Simulation summary

r2SCAN meta-GGA predicts that SrCu₂Te₂ (I4/mmm) (-2.4% uniaxial strain along [100]) has a theoretical smallest direct gap of 0.523 eV. M06-HF predicts that Cs2YbCl4 (I4/mmm) (at 3 GPa) (remark: 4f levels left out) has a theoretical smallest direct gap of 11.12 eV. DD-r2SCANH predicts that gallium(III) nitride (+2% biaxial strain in the (10-10) plane, other dimensions held) has a theoretical smallest direct gap of 3.090 eV. In experiments on unstrained GaN (2H, P63mc), the band gap is 3.4 eV. HSE06 hybrid DFT predicts that Mg₂HgCd₂S₅ (I-4m2) (at 1.5 GPa) has a theoretical smallest direct gap of 2.187 eV.